DFT results

formula & symmetry & system & theory & remark & result \\
\hline
α-aluminium oxide & R-3c & Ga$_{Al}$–V$_{O}$ center, charge +1, spin 1/2, about C1 symmetry, nucleus: O with 3 Al at 1.85 to 1.98 Å and 1 Ga at 2.03 Å, 2.03 Å from the atom with the most spin & r2SCAN on HSE06 geometries & this charge is never the stable one & e²qQ/h for ¹⁷O 1.88 MHz; N↑ − N↓ in the atom's Voronoi cell 0.050 electrons \\
N_O near the a-Al$_2$O$_3$/a-InGaZnO$_4$ interface & - & 0.4 Å into the amorphous Al2O3 from interface 2, at a site bonded to 2 Al + 2 In & HISS & one site in one model; a metastable level in HSE06; the same calculation in HSE06 missed its lab check & (0/-1) charge transition level above the a-InGaZnO$_4$ VBM 2.33 eV \\
Ge(111) surface with each topmost Ge atom bonded to one H atom & - & etch step (*Ge)GeHCl2 + HF(g) + H2O(g) → *GeH + GeHCl2F(g) + H2O(g) (HF breaking the last Ge-Ge back bond, with H2O as the proton's relay), 1.25 nm² cell & RPBE//r2SCAN+rVV10 & r2SCAN+rVV10 missed its lab check on barriers; a lower path may exist & activation energy E$_a$ with respect to the adsorbed reactant state 1.95 eV; transition state energy E$_{TS}$ referenced to the free reactants 1.58 eV; E$_a$,rev (from adsorbed products) 1.55 eV; overall reaction barrier, taken as the greatest climb from any state to a later one on the energy profile including desorption 1.95 eV \\
HCHO on Ru(0001) precovered with C5HF6O2 (hfac) at 1.3 per nm² & - & 1.59 nm² cell, hfac: hexafluoroacetylacetonate & r2SCAN+rVV10//rev-vdW-DF2 & the same calculation in rev-vdW-DF2 missed its lab check on clean surfaces & surface binding energy of the adsorbate, E$_b$ (negative if bound) -1.66 eV \\
rhombohedral lanthanum aluminum oxide & R-3c & Li$_{i}$ center, with the pure elements as reservoirs & HSE06 hybrid DFT & a lower state may be missing; not checked against measurements & defect formation energy at mid-gap 1.42 eV; most stable charge state with the Fermi level at midgap 1 e; charge-state +1 formation energy (E$_F$ at the VB maximum) -1.32 eV \\
GaN (gallium(III) nitride) & - & Sc$_{Ga}$–V$_{N}$ center, in its lowest form at each charge & HSE06 hybrid DFT & the spin is unsure; a charge isn't stable at this strain; not checked against measurements & ε(0/-1) − E$_{VBM}$ at +2% biaxial (001) strain 3.136 eV \\
HfO$_2$ (hafnium dioxide) & Pca2$_1$ & Si$_{Hf}$ center, net spin 1 μB at charge +1 and 0 μB at charge 0 & r2SCAN meta-GGA & such values missed their lab check & effective phonon frequency ħΩ for charge state +1 in the +1/0 configuration coordinate diagram 26 meV; ΔE$_{rel}$ at q = 0, initial geometry q = +1 1.55 eV; S (q = 0, from the q = +1 geometry) 48; effective phonon frequency ħΩ for charge state 0 in the +1/0 configuration coordinate diagram 28 meV; spectral width of the emission at T = 0 K (e⁻ capture, initial q = +1) 0.56 eV \\
Cl transfer from adsorbed SiH$_2$Cl$_2$ to the surface, leaving adsorbed SiH$_2$Cl, on Si-terminated C54-TiSi$_2$(111) already bearing 1.7 C$_6$H$_6$ per square nanometer & - & 1.82 nm² cell & optB88-vdW//rev-vdW-DF2 & the same calculation in rev-vdW-DF2 missed its lab check on clean surfaces' barriers; the saddle has no imaginary mode on a rigid slab & transition-state energy relative to the separately adsorbed products 0.50 eV; transition-state energy relative to the gas-phase reactant -0.59 eV \\
Si$_2$N$_2$O (disilicon dinitride oxide) & Cmc2$_1$ & B$_{Si}$–V$_{O}$ center, in its lowest form at each charge & DD-r2SCAN & not checked against measurements & lowest principal value of the force dipole tensor at defect charge q = +1, Fermi level at the top of the valence band (positive when it dilates the crystal) -6.2 eV; P$_2$ (principal elastic dipole components ordered P$_1$ ≤ P$_2$ ≤ P$_3$, positive = expansive), q = +1, E$_F$ = E$_{VBM}$ -3.8 eV; P$_1$ in the +1 charge state for E$_F$ = E$_v$ (elastic dipole principal values ordered P$_1$ ≥ P$_2$ ≥ P$_3$, positive for dilatation of the crystal) -0.2 eV \\
Fe atom inserted into amorphous Si$_3$N$_4$ & - & mean over cells' lowest sites & DD-PBE0 on r2SCAN geometries & not checked against measurements; a learned potential made the glass; the guest binds to a flaw of the glass in some cells; charge or spin leaves the guest in some cells; an electronic state is unsure & (+/0) donor level above the valence band 2.51 eV; (0/-) acceptor level above the valence band 3.27 eV \\
Ti substituting for Si at the Σ9 (221)[1-10] symmetric tilt grain boundary in fluorite CoSi2 & - & one solute atom per 1.27 nm² & r2SCAN meta-GGA & not checked against measurements & Rice-Wang change in cleavage work per impurity atom (negative when embrittling), impurity at its minimum-energy site on either cleaved surface 0.94 eV; Δ(2γ_int), solute at its most stable site on either fracture surface 0.12 J m⁻²; E(solute at its most stable site on either fracture surface) − E(solute substituted in bulk CoSi$_2$) -0.33 eV \\
amorphous 1:2:1 indium-gallium-zinc oxide & - & O atom (bonded to 1 In and 2 Ga at 1.81 to 2.18 Å), defect-free, quenched sample 6 & HSE06 on r2SCAN geometries & such values missed their lab check; a learned potential made the glass & ¹⁷O QCC (C_Q) 5.02 MHz \\
unsupported 6-cation-layer (010) slab cleaved from ferroelectric o-Hf$_{0.5}$Zr$_{0.5}$O$_2$ (Pca21) & - & polar axis c, Hf and Zr in alternate planes, 2×1 cell, bare, doped with 2 N for O and 1 O vacancy per 53 Å² cell, dopants in the outermost cation layer & r2SCAN on r2SCAN+rVV10 geometries & the same calculation in r2SCAN+rVV10 missed its lab check; the doped film is only metastable with the dopants in the middle; includes a rearrangement of a face with the dopants in the middle & segregation energy relative to the middle of the film (negative if favorable) -0.101 eV per N \\
Al(CH$_3$)$_2$ adsorbed on the mixed aluminum/nickel-terminated (110) face of NiAl already covered with 3.2 CH$_2$CHCH$_2$ species per square nanometer & - & 0.94 nm² cell & rev-vdW-DF2 & this method missed its lab check on clean surfaces & E$_{form}$ (ref. Al(s), CH$_4$(g), H$_2$(g)) 0.40 eV; adsorption energy penalty vs. the clean surface (positive = weaker binding) 0.19 eV \\
V_Ga near the HfO$_2$/GaN(0001) interface & - & 3.5 Å into the GaN from interface 1, the Ga face, (0001), of GaN against HfO2, at a site bonded to 4 N & r2SCAN meta-GGA & one site in one model; a lower electronic state wasn't relaxed; includes a wider rearrangement of the stack; a broken-symmetry spin state; the same calculation in HSE06 missed its lab check & disproportionation energy U_eff for 2 D^q → D^(q+1) + D^(q−1), q = 0 -0.55 eV \\
O-covered Mo(110) (2×1, 0.5 ML, threefold hollows) & - & band of the antisymmetric deformation of CH3 bonded to Si (mixed with the antisymmetric deformation of CH3 bonded to N; umbrella of CH3 bonded to N; 7 modes per cell) at the reacting site after the step SiMe3(NMe2) → SiMe3* + NMe2*, 1.1 nm² cell & r2SCAN+rVV10 & such values missed their lab check in r2SCAN+rVV10; the product may have lower forms & intensity-weighted band center in the harmonic approximation 1446 cm-1; ω$_{harm}$ (D in place of H) 1043 cm-1 \\
short-circuited capacitor of tetragonal P4mm PbZr$_{0.5}$Ti$_{0.5}$O$_3$(001) with Ni-terminated NiAl(001) electrodes & - & 16 cation planes thick, ending in (Zr,Ti)O2 below and PbO above, ordered alloy, CsCl-type NiAl strained to fit the film, abrupt single-domain model, polarized toward the top interface, planes counted from the interface that the polarization points away from & r2SCAN+rVV10 & not checked against measurements & out-of-plane polar cation–anion displacement δ$_z$ in cation plane 1 0.35 Å; out-of-plane polar cation–anion displacement δ$_z$ in cation plane 2 0.41 Å; out-of-plane polar cation–anion displacement δ$_z$ in cation plane 3 0.34 Å; out-of-plane polar cation–anion displacement δ$_z$ in cation plane 4 0.45 Å; out-of-plane polar cation–anion displacement δ$_z$ in cation plane 5 0.34 Å; out-of-plane polar cation–anion displacement δ$_z$ in cation plane 6 0.45 Å \\
amorphous 2:1:2 indium-gallium-zinc oxide & - & O atom (of a hydroxyl; neighbours Zn at 1.98 Å (which has 4 O), In at 2.31 Å (5 O), In at 2.49 Å (5 O); H at 0.978 Å; 0.98 Å from the defect) at interstitial H (charge -1; as a hydroxyl; nearest metals Zn at 2.4 Å, In at 2.5 Å, Zn at 2.7 Å, In at 2.9 Å and In at 3.0 Å) & r2SCAN meta-GGA & such values missed their lab check; a learned potential made the glass; it may ionize in a larger cell; metals trap two of the electrons, and in HSE06 such forms are almost never as stable as charge +1 & ¹⁷O QCC (C_Q) -5.24 MHz; quadrupole asymmetry parameter η 0.20 \\
β-ZrF4(100) with one added ZrF4 unit & - & reaction Zr* + 4 F* + 4 Si(CH3)3(OCH3)(g) → Zr(OCH3)4(g) + 4 SiF(CH3)3(g) at the added Zr atom (originally bonded to 6 F), 1.54 nm² cell & RPBE//r2SCAN+rVV10 & r2SCAN+rVV10 missed its lab check on which materials etch & overall ΔE per removed atom -0.54 eV \\
β-trisilicon tetranitride & P6$_3$/m & As$_{N}$ center, 6h N site, charge -2, As relaxed off the site, no free-carrier scattering, averaged over directions & r2SCAN + T-matrix and Boltzmann transport & this method missed its lab check on dopants that give free carriers; the defect's scattering is probably a little low; may not be converged in the phonon mesh; this method makes the pure crystal's conductivity far too high & lattice thermal conductivity κ$_L$ (300 K, 1e17 defects/cm³) 204 W m-1 K-1; lattice component of the thermal conductivity at 300 K with 1 × 10¹⁸ defects per cm³ 195 W m-1 K-1; lattice heat conductivity for 1 × 10¹⁹ defects per cubic centimeter at 300 K 145 W m-1 K-1; lattice thermal conductivity κ$_L$ (300 K, 1e20 defects/cm³) 62.5 W m-1 K-1 \\
alpha-quartz silicon dioxide & - & Ga$_{Si}$–Na$_{i}$ center, in its lowest form at each charge & DD-r2SCAN & not checked against measurements & relaxation volume in charge state 0 26.6 Å^3; strain derivative of the formation energy in charge state 0 under tensile biaxial strain in the (001) plane -140 meV/%; rate of change of the formation energy with uniaxial-stress tensile strain along [100], q = 0, lowest value over orientations -92 meV/%; dE_f/dε for uniaxial stress ∥ [100] (ε > 0 in tension, q = 0, max. over orientations) -42 meV/% \\
4H-carborundum & - & B$_{Si}$–Mg$_{Si}$ center, 4H polytype, charge -2, spin 1/2, on the quasi-cubic site of Si and the quasi-cubic site of Si, about C1 symmetry, nucleus: C with 1 B at 1.78 Å and 3 Si at 1.88 to 1.90 Å, 2.63 Å from the atom with the most spin & PBEsol on HSE06 geometries & - & isotropic ¹³C hyperfine coupling constant 45.2 MHz; anisotropic ¹³C HFC A$_{aniso}$ (A∥ = A$_{iso}$ + 2A_aniso) 8.56 MHz; N↑ − N↓ in the atom's Voronoi cell 0.086 electrons \\
Ru2Al3 & I4/mmm & S trapped at a vacancy of Ru & RPBE on rescaled r2SCAN geometries & not checked against measurements & common logarithm of the vacancy content per matrix atom that puts half of the S in S–vacancy complexes at 100 °C -40.4; common logarithm of the vacancy content per matrix atom that puts half of the S in S–vacancy complexes at 400 °C -22.7; common logarithm of the vacancy content per matrix atom that puts half of the S in S–vacancy complexes at 800 °C -14.5 \\
transition state of the gas-phase abstraction Si(CH3)3(N(CH3)2) + Cl → Si(CH2)(CH3)2(N(CH3)2) + HCl & - & doublet path & ωB97X-D3(BJ) & - & magnitude of ν$_{imag}$ 973 cm-1; net Hirshfeld charge on the first reactant moiety 0.21 e; spin density summed over the first reactant's atoms 0.67 \\
H transfer to the surface (SiH$_3$CH$_3$* → SiH$_2$CH$_3$* + H*) on the Si-terminated NbSi$_2$(10-12) slab with a preadsorbed F layer of 16.3 atoms nm⁻² & - & 1.53 nm² cell & harmonic transition-state theory on rev-vdW-DF2 & this method missed its lab check on clean surfaces' barriers; the layer has a lower arrangement that the search missed; the surface itself rearranges; the layer rearranges into a higher form than its reference, and a lower one may exist; may include a further rebuilding of the surface & log10 of the unblocked reaction probability per gas-surface encounter at 300 °C (no blocking by the layer) -15.0 \\
Ta(CH3OH)(CH3O)3(NH) adsorbed on N-terminated ε-TaN(10-11) & - & - & rev-vdW-DF2 & this method missed its lab check & formation energy with Ta(s), CH$_4$(g), H$_2$O(g), NH$_3$(g) and H$_2$(g) as reference species -2.84 eV \\
amorphous gallium zinc oxide with an atomic Ga:Zn ratio of 1:1 & - & O atom (bonded to 3 Ga; 2.75 Å from the defect) at an O vacancy holding one H (charge -1; as H on metal; the missing O was bonded to 2 Ga and 1 Zn; nearest metals Ga at 1.7 Å, Ga at 2.0 Å, Zn at 2.2 Å, Ga at 3.6 Å and Ga at 3.6 Å) & LAK on r2SCAN geometries & such values missed their lab check; a learned potential made the glass; metals trap two of the electrons & ¹⁷O QCC (C_Q) 5.03 MHz \\
diffusion of the pair of substitutional Cl and a vacancy on Al sites along the Σ3 (112)[1-10] symmetric tilt grain boundary in CsCl-type IrAl & - & - & RPBE & not checked against measurements & migration energy barrier in the [1-10] direction 2.24 eV; migration energy barrier in the [11-1] direction 3.06 eV; excess migration barrier over bulk for the easiest direction 0.08 eV; migration barrier in the easiest direction minus the bulk's, plus the segregation energy -0.17 eV \\
interstitial O in amorphous In-Ga-Zn-O with an In:Ga:Zn atomic ratio of 3:2:1 & - & at a site where it rests at charge 0 as a peroxide ion, with O bonded to In at 2.28 Å, In at 2.43 Å, In at 2.49 Å, and O bonded to In at 2.14 Å, In at 2.20 Å, In at 2.43 Å, Fermi level at the conduction band minimum, against ½O2 & HISS & a learned potential made the glass; not checked against measurements, and a related check on crystals missed; a single hole may be bound too weakly; one site in one model; a lower form of another sort isn't counted & energy required to form the defect in charge state -1 -0.50 eV \\
zinc-blende InP & F-43m & Ta on In's site, net spin 0 μB at charge +2 and 1 μB at charge +1 & HISS + one-dimensional multiphonon theory with HSE06 coupling & other routes probably dominate; such values missed their lab check badly, and real capture can be far faster & σ$_p$(T = 300 K) for direct multiphonon capture of a hole at a defect of charge +1 6.9e-22 cm² \\
hydroxylated m-ZrO$_2$(-111) at a bridging OH coverage of 4.5 nm⁻² & - & surface Zr atom (bonded to 6 O, and to F of the adsorbate; 1.6 Å below the adsorbate-free surface's top heavy atom) beside intact adsorbed BF3, coverage 0.75 per nm² & r2SCAN ΔSCF on r2SCAN+rVV10 geometries & its lab check passed, but had no case like this; its calibration, in a metal, may not carry over; a bond of the surface opens; less sure for a transition metal in a compound & Zr 3d5/2 core ionization energy (relative to the vacuum level of the surface with no adsorbate, calibrated using one experimental peak) 186.36 eV \\
polar orthorhombic (Pca21) Hf0.75Zr0.25O2 with Si on 6.25% of the cation sites & - & stress-free, one quasi-random Hf23Zr7Si2O64 cell & DFT (PBEsol) & not checked against measurements; uncertain, as one strain is very soft & bulk modulus (Voigt–Reuss–Hill average) 186 GPa; G$_H$ 84 GPa \\